First-principles data

Within r²SCAN with HSE06 band edges, Pt in an interstitial position in monoclinic B4C (Cm) (remark: a lower state may be missing) is found to have a ZPL position for electron capture by a center of charge +1 of 2.76 eV, a reorganization energy for electron capture by the q = +1 defect of 0.29 eV, an average phonon energy for electron capture in charge state +1 of 66 meV, a lower limit on the Huang–Rhys factor for electron capture by a center of charge +1 of 4.4, a configuration-coordinate crossing-point barrier for electron capture by the +1 charge state of 5.22 eV and a luminescence band width at 300 K for capture of an electron by the defect with charge +1 of 0.35 eV.

Ag on the Hf site in tetragonal HfO2 (P4_2/nmc) was studied in HSE06, where its ZPL position for electron capture by a center of charge -2 equals 3.98 eV, its reorganization energy for electron capture by the q = -2 defect equals 1.39 eV, its average phonon energy for electron capture in charge state -2 equals 56 meV, its configuration-coordinate crossing-point barrier for electron capture by the -2 charge state equals 1.20 eV, its PL peak position for radiative electron capture by the -2 charge state equals 2.59 eV and its luminescence band width at 300 K for capture of an electron by the defect with charge -2 equals 0.74 eV.

Rh on the In site in tetragonal InAlP2 (P-4m2) was studied in r²SCAN with HSE06 band edges, where its E_ZPL (hole capture, initial charge -1) equals 1.27 eV, its reorganization energy for hole capture by the q = -1 defect equals 0.15 eV, its ⟨ħω⟩ (h⁺ capture, initial q = -1) equals 34 meV, its Huang–Rhys factor (lower bound) for hole capture in the -1 charge state equals 4.4, its classical barrier ΔEb for non-radiative hole capture in the -1 charge state equals 2.08 eV and its luminescence band width at 300 K for capture of a hole by the defect with charge -1 equals 0.22 eV.

Sn on the La site in C-type La2O3 (site 8a, first coordination shell 6 × O, average site–O distance 2.45 Å) was studied in r²SCAN with HSE06 band edges (remark: this method missed its lab check on levels), where its E_ZPL (hole capture, initial charge -3) equals 4.44 eV, its reorganization energy for hole capture by the q = -3 defect equals 0.81 eV, its ⟨ħω⟩ (h⁺ capture, initial q = -3) equals 42 meV, its Huang–Rhys factor (lower bound) for hole capture in the -3 charge state equals 19.4, its classical barrier ΔEb for non-radiative hole capture in the -3 charge state equals 4.05 eV and its luminescence band width at 300 K for capture of a hole by the defect with charge -3 equals 0.53 eV.

Pd on the Zn site in cubic Zn4SeS3 (P-43m) (atomically ordered alloy) was studied in r²SCAN with HSE06 band edges, where its E_ZPL (hole capture, initial charge -1) equals 1.59 eV, its reorganization energy for hole capture by the q = -1 defect equals 0.27 eV, its ⟨ħω⟩ (h⁺ capture, initial q = -1) equals 28 meV, its Huang–Rhys factor (lower bound) for hole capture in the -1 charge state equals 9.6, its classical barrier ΔEb for non-radiative hole capture in the -1 charge state equals 1.63 eV and its luminescence band width at 300 K for capture of a hole by the defect with charge -1 equals 0.29 eV.

Within r²SCAN with HSE06 band edges + a polaron self-interaction correction, Cd on the Y site in YAG (Y3Al5O12) (remark: this method missed its lab check on levels) is found to have a ZPL position for electron capture by a center of charge 0 of 4.81 eV, a reorganization energy for electron capture by the q = 0 defect of 1.04 eV, an average phonon energy for electron capture in charge state 0 of 67 meV, a lower limit on the Huang–Rhys factor for electron capture by a center of charge 0 of 15.6, a configuration-coordinate crossing-point barrier for electron capture by the 0 charge state of 3.40 eV and a luminescence band width at 300 K for capture of an electron by the defect with charge 0 of 0.67 eV.

Within HSE06, Ce on the Al site in monoclinic YAl3N4 (Cm) (chemically ordered alloy, 2a site, 4 N neighbors, mean bond length 1.96 Å) (remark: not checked against measurements) is found to have a ZPL position for electron capture by a center of charge +1 of 2.14 eV, a reorganization energy for electron capture by the q = +1 defect of 0.73 eV, an average phonon energy for electron capture in charge state +1 of 73 meV, a lower limit on the Huang–Rhys factor for electron capture by a center of charge +1 of 10.1, a configuration-coordinate crossing-point barrier for electron capture by the +1 charge state of 0.68 eV and a PL peak position for radiative electron capture by the +1 charge state of 1.41 eV.

Within HSE06, In on Al's site in rhombohedral LaAlO3 (R-3c) is found to have a ZPL position for electron capture by a center of charge +1 of 5.27 eV, a reorganization energy for electron capture by the q = +1 defect of 1.08 eV, an average phonon energy for electron capture in charge state +1 of 61 meV, a lower limit on the Huang–Rhys factor for electron capture by a center of charge +1 of 17.7, a configuration-coordinate crossing-point barrier for electron capture by the +1 charge state of 4.04 eV and a PL peak position for radiative electron capture by the +1 charge state of 4.19 eV.

Within DD-RSH-CAM, Ge on Zn's site in MgZn3Se4 (P-43m) (an ordered alloy) (remark: a charge may not be stable) is found to have a ZPL position for electron capture by a center of charge +2 of 1.71 eV, a reorganization energy for electron capture by the q = +2 defect of 0.69 eV, an average phonon energy for electron capture in charge state +2 of 26 meV, a lower limit on the Huang–Rhys factor for electron capture by a center of charge +2 of 26.7, a configuration-coordinate crossing-point barrier for electron capture by the +2 charge state of 0.37 eV and a PL peak position for radiative electron capture by the +2 charge state of 1.02 eV.

Ba on the Zr site in HfZrO4 (P2_1) (atomically ordered alloy) was studied in r²SCAN with HSE06 band edges + a polaron self-interaction correction (remark: a charge may not be stable), where its ZPL position for electron capture by a center of charge -1 equals 4.15 eV, its reorganization energy for electron capture by the q = -1 defect equals 1.22 eV, its average phonon energy for electron capture in charge state -1 equals 69 meV, its lower limit on the Huang–Rhys factor for electron capture by a center of charge -1 equals 17.9, its configuration-coordinate crossing-point barrier for electron capture by the -1 charge state equals 1.75 eV and its luminescence band width at 300 K for capture of an electron by the defect with charge -1 equals 0.73 eV.

Ti on Mg's site in MgAl2O4 spinel (Fd-3m) was studied in r²SCAN with HSE06 band edges (remark: this method missed its lab check on levels), where its E_ZPL (hole capture, initial charge +1) equals 3.92 eV, its reorganization energy for hole capture by the q = +1 defect equals 1.37 eV, its ⟨ħω⟩ (h⁺ capture, initial q = +1) equals 85 meV, its Huang–Rhys factor (lower bound) for hole capture in the +1 charge state equals 16.2, its classical barrier ΔEb for non-radiative hole capture in the +1 charge state equals 1.18 eV and its luminescence band width at 300 K for capture of a hole by the defect with charge +1 equals 0.83 eV.

Re on the B site in monoclinic Al7BN8 (Cm) (atomically ordered alloy) was studied in DD-RSH-CAM, where its ZPL position for electron capture by a center of charge +2 equals 3.33 eV, its reorganization energy for electron capture by the q = +2 defect equals 0.79 eV, its average phonon energy for electron capture in charge state +2 equals 91 meV, its lower limit on the Huang–Rhys factor for electron capture by a center of charge +2 equals 8.7, its configuration-coordinate crossing-point barrier for electron capture by the +2 charge state equals 2.04 eV and its PL peak position for radiative electron capture by the +2 charge state equals 2.54 eV.

Ta in an interstitial position in cubic InAl3P4 (P-43m) (atomically ordered alloy) was studied in HSE06 (remark: a lower state may be missing; this method missed its lab check on levels), where its E_ZPL (hole capture, initial charge +1) equals 1.27 eV, its reorganization energy for hole capture by the q = +1 defect equals 0.17 eV, its ⟨ħω⟩ (h⁺ capture, initial q = +1) equals 38 meV, its Huang–Rhys factor (lower bound) for hole capture in the +1 charge state equals 4.3, its classical barrier ΔEb for non-radiative hole capture in the +1 charge state equals 1.84 eV and its vertical emission energy for radiative hole capture by the +1 state equals 1.10 eV.

Ta on Sb's site in stibnite Sb2S3 (Pnma) (on the 4c site with 5 S neighbours at a mean 2.70 Å) was studied in r²SCAN+rVV10 with HSE06 band edges (remark: a lower state may be missing), where its E_ZPL (hole capture, initial charge +1) equals 1.37 eV, its reorganization energy for hole capture by the q = +1 defect equals 0.31 eV, its ⟨ħω⟩ (h⁺ capture, initial q = +1) equals 23 meV, its Huang–Rhys factor (lower bound) for hole capture in the +1 charge state equals 13.6, its classical barrier ΔEb for non-radiative hole capture in the +1 charge state equals 0.91 eV and its luminescence band width at 300 K for capture of a hole by the defect with charge +1 equals 0.31 eV.

Within HSE06, K on the Y site in rhombohedral YOF (remark: a charge may not be stable) is found to have a ZPL position for electron capture by a center of charge -1 of 5.03 eV, a reorganization energy for electron capture by the q = -1 defect of 1.46 eV, an average phonon energy for electron capture in charge state -1 of 43 meV, a lower limit on the Huang–Rhys factor for electron capture by a center of charge -1 of 34.2, a configuration-coordinate crossing-point barrier for electron capture by the -1 charge state of 2.18 eV and a PL peak position for radiative electron capture by the -1 charge state of 3.57 eV.

Interstitial W in cubic Sc2O3 (Ia-3) was studied in r²SCAN with HSE06 band edges (remark: a lower state may be missing; an unsure finite-size correction; a charge may not be stable), where its ZPL position for electron capture by a center of charge +3 equals 2.85 eV, its reorganization energy for electron capture by the q = +3 defect equals 0.63 eV, its average phonon energy for electron capture in charge state +3 equals 69 meV, its lower limit on the Huang–Rhys factor for electron capture by a center of charge +3 equals 9.2, its configuration-coordinate crossing-point barrier for electron capture by the +3 charge state equals 1.95 eV and its luminescence band width at 300 K for capture of an electron by the defect with charge +3 equals 0.53 eV.

Pd in an interstitial position in triclinic Ge4Se3S (P-1) (atomically ordered alloy) was studied in DD-RSH-CAM (remark: a lower state may be missing; a charge may not be stable; this method missed its lab check on levels), where its ZPL position for electron capture by a center of charge +1 equals 1.01 eV, its reorganization energy for electron capture by the q = +1 defect equals 0.26 eV, its PL peak position for radiative electron capture by the +1 charge state equals 0.74 eV and its luminescence band width at 300 K for capture of an electron by the defect with charge +1 equals 0.28 eV.

Ag on the Hf site in zircon-type HfSiO4 was studied in DD-RSH-CAM, where its E_ZPL (hole capture, initial charge -3) equals 4.74 eV, its reorganization energy for hole capture by the q = -3 defect equals 1.05 eV, its ⟨ħω⟩ (h⁺ capture, initial q = -3) equals 83 meV, its Huang–Rhys factor (lower bound) for hole capture in the -3 charge state equals 12.7, its classical barrier ΔEb for non-radiative hole capture in the -3 charge state equals 3.26 eV and its vertical emission energy for radiative hole capture by the -3 state equals 3.69 eV.

Within HSE06, W on Ge's site in Ge4SeS3 (P-1) (an ordered alloy, on the 2i site with 3 S neighbours at a mean 2.44 Å) is found to have a ZPL position for electron capture by a center of charge +1 of 0.85 eV, a reorganization energy for electron capture by the q = +1 defect of 0.26 eV, an average phonon energy for electron capture in charge state +1 of 25 meV, a lower limit on the Huang–Rhys factor for electron capture by a center of charge +1 of 10.3, a configuration-coordinate crossing-point barrier for electron capture by the +1 charge state of 0.33 eV and a PL peak position for radiative electron capture by the +1 charge state of 0.59 eV.

Within r²SCAN with HSE06 band edges + a polaron self-interaction correction, Li on the Al site in monoclinic ScAl7N8 (Cm) (chemically ordered alloy, 2a site, 4 N neighbors, mean bond length 1.91 Å) (remark: a lower state may be missing) is found to have a ZPL position for electron capture by a center of charge -1 of 3.35 eV, a reorganization energy for electron capture by the q = -1 defect of 0.63 eV, an average phonon energy for electron capture in charge state -1 of 72 meV, a lower limit on the Huang–Rhys factor for electron capture by a center of charge -1 of 8.7, a configuration-coordinate crossing-point barrier for electron capture by the -1 charge state of 2.93 eV and a luminescence band width at 300 K for capture of an electron by the defect with charge -1 of 0.54 eV.

Ag on the Zn site in zincblende ZnS was studied in DD-RSH-CAM (remark: a charge may not be stable; a lower state may be missing; this method missed its lab check on levels), where its ZPL position for electron capture by a center of charge 0 equals 3.12 eV, its reorganization energy for electron capture by the q = 0 defect equals 0.28 eV, its average phonon energy for electron capture in charge state 0 equals 33 meV, its lower limit on the Huang–Rhys factor for electron capture by a center of charge 0 equals 8.4, its configuration-coordinate crossing-point barrier for electron capture by the 0 charge state equals 7.33 eV and its PL peak position for radiative electron capture by the 0 charge state equals 2.84 eV.

Within r²SCAN with HSE06 band edges, Fe on the Ga site in cubic Ga7AlAs8 (F-43m) (ordered alloy, 24g, As×4 at 2.46 Å on average) (remark: this method missed its lab check on levels) is found to have a ZPL position for electron capture by a center of charge 0 of 0.75 eV, a reorganization energy for electron capture by the q = 0 defect of 0.08 eV and a luminescence band width at 300 K for capture of an electron by the defect with charge 0 of 0.16 eV.

Within r²SCAN with HSE06 band edges, Bi on the Ge site in hexagonal GeO2 (remark: this method missed its lab check on levels) is found to have an E_ZPL (hole capture, initial charge -1) of 3.05 eV.

Within r²SCAN+rVV10 with HSE06 band edges, Cl in an interstitial position in tetragonal Al2SbAs (P-4m2) (atomically ordered alloy) (remark: a lower state may be missing) is found to have a ZPL position for electron capture by a center of charge 0 of 1.06 eV and a reorganization energy for electron capture by the q = 0 defect of 1.46 eV.